DFT (r2SCAN) gives trigonal OZr₂ (space group P3̄m1, No. 164) a Debye temperature from elastic constants of 492.5 K.
hybrid DFT (HSE06) gives NbW4Mo (space group C2/m) a Debye temperature from elastic constants of 389.3 K.
DFT (r2SCAN) gives orthorhombic IrNbSi (space group Pnma, No. 62) a Debye temperature from elastic constants of 457.2 K.
DFT (r2SCAN) gives hexagonal AuPb (space group P6₃/mmc, No. 194) a Debye temperature from elastic constants of 127.6 K.
DFT (PBEsol) predicts that FrCsMnF5 (space group Pmmm) (on the lattice of FrRbMnF5) has a Debye temperature from elastic constants of 204.2 K.
DFT (PBEsol) predicts that orthorhombic Co₃Ni₂PtW₂ (space group Pmm2, No. 25) has a Debye temperature from elastic constants of 412.4 K.
DFT (r2SCAN) gives La4CuAg5 (space group Amm2) a Debye temperature from elastic constants of 150.8 K.
hybrid DFT (HSE06) gives tetragonal Cs₂MnCl₄ (cesium tetrachloromanganate(II)) (space group I4/mmm, No. 139) (remark: not the ground state) a Debye temperature from elastic constants of 165.6 K.